Calculated properties

the [Ir(OH)$_{2}$(H$_{2}$O)$_{4}$]²⁺ complex in water (octahedral, doublet) was studied in B3LYP-D4/C-PCM with no outer waters, where its bond length from Ir to hydroxide equals 1.908 Å, its shortest bond length from Ir to water equals 2.055 Å and its longest bond length from Ir to water equals 2.099 Å.